ZnCdS2 [P-4m2] / DFT-PBEsol / bulk modulus 70 GPa
Ag1 Ba1 F1 S1 [P4/nmm] / DFT-PBEsol / bulk modulus 62 GPa
Ag1 Mg1 Pd1 Sn1 [F-43m] / PET-OMAD-S (machine-learned potential) / bulk modulus 98 GPa
B2NP [Amm2] / PBE+D3 / bulk modulus 158 GPa